cubic Zr2C, (001) slab, film thickness 9.3 Å by HSE (remark: doubtful) → electron affinity 3.3 eV
MoV2Nb (P4/mmm, #123), (110) slab, film thickness 4.3 Å by r²SCAN → work function 4.5 eV
Bi2ZnF12, neutral bismuth-site vacancy (V_Bi) in a sheet, 30 atoms/cell by DFT-LDA (remark: doubtful) → ionization energy 10.1 eV
Ga3Sc4Ge (Pmm2, #25), tin dopant on a gallium site (Sn_Ga) (site 1 of 3), substitution level 1/12 by r²SCAN → density of states within about 0.4 eV of the Fermi level 0.654 states/eV per atom
PtCu2Al (I-4m2), (100) surface, 3.7 Å film by HSE (remark: doubtful: it includes the strain energy of another functional's geometry) → surface energy 1.6 J/m2
HfSc6MgO12 (C2, #5), neutral hafnium on the scandium site (Hf_Sc) (site 2 of 4), 40 atoms/cell by DD-RSH-CAM → calculated widest gap near the Fermi level 4.511 eV, calculated gap between filled and empty levels 2.063 eV, net spin moment of the cell 1 μB, largest spin moment on one atom 0.208 μB
H2MnSeO5 (C2/c, #15), neutral hydrogen-site vacancy (V_H), 36 atoms/cell by DD-RSH-CAM (remark: not the ground state) → calculated gap between filled and empty levels 3.192 eV, net spin moment of the cell 19 μB, largest spin moment on one atom 4.506 μB
CoCeGe3 (I4mm, #107), (100) slab, film thickness 6.4 Å by r²SCAN (remark: doubtful: the cell isn't fully relaxed) → density of states within about 0.2 eV of the Fermi level 0.578 states/eV per atom, spin polarisation near the Fermi level 32.76 %, largest spin moment on one atom 0.971 μB